r2SCAN gives tetragonal Al3PtY (space group I4mm) an interband ε2 at 3 eV of 14 and an interband ε2 at 5 eV of 8.3.
r2SCAN gives monoclinic Zn8Au3Y3 (space group C2/m) an interband ε2 at 3 eV of 9.7 and an interband ε2 at 5 eV of 8.5.
r2SCAN gives rhombohedral Y8P3NSe4 (space group R-3m) an interband ε2 at 3 eV of 4.9 and an interband ε2 at 5 eV of 7.9.
r2SCAN gives tetragonal PtNbTa2 (space group P4_2/mmc) an interband ε2 at 3 eV of 16 and an interband ε2 at 5 eV of 10.